amorphous Si3N4 with 4.3×10¹⁴ cm⁻² NH2 and 4.3×10¹⁴ cm⁻² NH, reaction N-H* + PH3 → N-PH2* + H2, surface cell area 1.16 nm²; ωB97M-V//r²SCAN+rVV10 with a CCSD(T) cluster correction (remark: r2SCAN+rVV10 missed its lab check on barriers; its edge-sharing tetrahedra may be unusually reactive; one patch of a glass that a learned potential made; the slab has a lower form); ΔE‡ relative to the separated reactants 2.20 eV
bare Ru(0001) surface, reaction Ru(EtCp)(NC4H4) → Ru(EtCp)* + NC4H4* (Ru(EtCp)(NC4H4) = (ethylcyclopentadienyl)(pyrrolyl)ruthenium) at a full inhibitor layer of bis(dimethylamino)dimethylsilane (bound by SiMe2(NMe2)2 → SiC6H17N2* + ½ H2; 1.9 per nm²), surface cell area 1.57 nm²; rev-vdW-DF2//r²SCAN+rVV10 (remark: not checked against measurements; the inhibitors move aside, over an unknown barrier; the top may be a constrained point on the way into the layer); ΔE‡ relative to the separated reactants 1.10 eV; ETS(inhibited) − ETS(uninhibited), each at its best site 4.27 eV
amorphous Al2O3 with 7.2×10¹⁴ OH/cm², reaction Ru(tmm)(CO)3 → Ru(tmm)(CO)2* + CO (Ru(tmm)(CO)3 = tricarbonyl(trimethylenemethane)ruthenium) at a full inhibitor layer of bis(dimethylamino)dimethylsilane (bound by SiMe2(NMe2)2 + H* → SiC4H12N* + C2H7N; 1.8 per nm²), surface cell area 1.11 nm²; r²SCAN+rVV10 (remark: not checked against measurements; from a constrained structure, not a true saddle; one patch of a glass that a learned potential made; the slab has a lower form); ΔE‡ relative to the separated reactants 1.91 eV; activation barrier from the adsorbed state 2.46 eV; ETS(inhibited) − ETS(uninhibited), each at its best site 1.12 eV
amorphous SiO2 with 4.1×10¹⁴ OH/cm², reaction O-[C3H9Si]* + Ru(dmpd)2 → O-Ru(dmpd)* + [C3H9Si]dmpd (Ru(dmpd)2 = bis(2,4-dimethylpentadienyl)ruthenium) at a full inhibitor layer of (dimethylamino)trimethylsilane (bound by SiMe3(NMe2) + H* → SiC3H9* + C2H7N; 2.8 per nm²), less one molecule per cell,, surface cell area 1.45 nm²; optB88-vdW//r²SCAN+rVV10 (remark: not checked against measurements; from a constrained structure, not a true saddle; one patch of a glass that a learned potential made; the slab has a lower form); ΔE‡ relative to the separated reactants 1.85 eV; activation barrier from the adsorbed state 2.87 eV
O-covered TiN(111) (1 ML O in the sites the next N layer would occupy), 1/3 of the O carrying H, reaction O-H* + MoO2Br2 → O-MoO2Br* + HBr, surface cell area 0.93 nm²; r²SCAN+rVV10 (remark: this method missed its lab check on barriers; the path was followed in a higher electronic state); ΔE‡ relative to the separated reactants -0.22 eV
amorphous-phase HfAl2O5, reaction Hf-O + H2O → Hf-OH + H-O of one molecule with one Hf-O bond, for one 2.07 Å bond chosen for a low-energy transition state, attacked Hf bonded to 7 O, leaving O bonded to 2 Al and 1 Hf at 103° and 104° to that bond; r²SCAN+rVV10 (remark: barely checked against measurements; a learned potential made the glass; other bonds change too; probably about 0.2 eV too low, to judge by coupled cluster on molecules; the search is unsure in glasses with a metal; the attacked bond doesn't fully break; includes a lasting rearrangement of the glass); transition state energy ETS (referenced to the free gas and pristine glass) -0.01 eV
bare W(110), reaction MoF6 → MoF5* + F* at a full inhibitor layer of acetic acid (bound by AcOH → C2H3O2* + ½ H2; 7.4 per nm²), 1.48 nm² cell; r²SCAN+rVV10 (remark: not checked against measurements; a higher saddle may lie on the way; the inhibitors move aside, over an unknown barrier); ΔE‡ relative to the separated reactants 1.89 eV; ETS(inhibited) − ETS(uninhibited), each at its best site 5.13 eV
bare Mo(110) surface, reaction MoCp2H2 → MoH(C5H5)2* + H* (MoCp2H2 = bis(cyclopentadienyl)dihydridomolybdenum) at a full inhibitor layer of butanethiol (bound by BuSH → C4H9S* + ½ H2; 5.9 per nm²), less one molecule per cell,, surface cell area 1.54 nm²; r²SCAN+rVV10 (remark: not checked against measurements; from a constrained structure, not a true saddle; the inhibitors move aside, over an unknown barrier; the top may be a constrained point on the way into the layer); ΔE‡ relative to the separated reactants 0.65 eV; ETS(inhibited) − ETS(uninhibited), each at its best site 3.93 eV
amorphous HfO2 with 6.7 OH per nm², reaction [C2H3O2]* + Ru(EtCp)2 → EtCp* + [C2H3O2]Ru(EtCp)* (Ru(EtCp)2 = bis(ethylcyclopentadienyl)ruthenium) at a full inhibitor layer of acetic acid (bound by AcOH + OH* → C2H3O2* + H2O; 6.7 per nm²), less one molecule per cell,, 1.19 nm² cell; ωB97M-V//r²SCAN+rVV10 (remark: not checked against measurements; from a constrained structure, not a true saddle; one patch of a glass that a learned potential made); ΔE‡ relative to the separated reactants 3.98 eV; activation barrier from the adsorbed state 4.75 eV
amorphous-phase Hf2Si2O5N2, reaction Hf-O + H2O → Hf-OH + H-O of one molecule with one Hf-O bond, attack on the Hf of an HfO6 unit at one 2.21 Å bond chosen for a low saddle point, leaving O shared by 3 Hf at 99° and 137° to that bond; r²SCAN+rVV10 (remark: barely checked against measurements; a learned potential made the glass; other bonds change too; probably about 0.2 eV too low, to judge by coupled cluster on molecules; the search is unsure in glasses with a metal; the attacked bond doesn't fully break); transition state energy ETS (referenced to the free gas and pristine glass) -1.05 eV; reaction barrier measured from the molecule's most stable state beside the bond 0.79 eV
BPSG with an atomic ratio B:P:Si = 3:2:14 (modeled as Si28B6P4O75), reaction B-O + H2 → B-H + H-O of one molecule with one B-O bond, at one 1.35 Å bond between the attacked B (bonded to 3 O) and the leaving O (bonded to 1 B and 1 Si, bond angle 134°), selected for its low transition state; r²SCAN on r²SCAN+rVV10 geometries (remark: barely checked against measurements; the glass is a bond-switching model; probably about 0.2 eV too low, to judge by coupled cluster on molecules; the highest of 2 saddles; the attacked bond doesn't fully break); transition state energy ETS (referenced to the free gas and pristine glass) 0.95 eV; reaction barrier measured from the molecule's most stable state beside the bond 0.71 eV
a-SiO2 (1 OH per 6 Si, Si36O75H6 supercell), reaction Si-O + H2O → Si-OH + H-O of one molecule with one Si-O bond, one bond chosen as representative, 1.62 Å long, coordination 4 O at the attacked Si and 2 Si at the leaving O, angle at that O 131°; r²SCAN+rVV10 (remark: barely checked against measurements; the glass is a bond-switching model; probably about 0.2 eV too low, to judge by coupled cluster on molecules); transition state energy ETS (referenced to the free gas and pristine glass) 1.15 eV; reaction barrier measured from the molecule's most stable state beside the bond 1.44 eV
bare Cu(111), reaction [C2H5O]* + RuCp2 → C5H5* + [C2H5O]Ru(C5H5) (RuCp2 = bis(cyclopentadienyl)ruthenium) at a full inhibitor layer of ethanol (bound by EtOH → C2H5O* + ½ H2; 4.7 per nm²), less one molecule per cell,, 1.48 nm² cell; rev-vdW-DF2//r²SCAN+rVV10 (remark: not checked against measurements; a lower path may exist; an inhibitor lifts off the surface, over an unknown barrier; from a constrained structure, not a true saddle; the true top may be higher); ΔE‡ relative to the separated reactants 2.27 eV; activation barrier from the adsorbed state 2.75 eV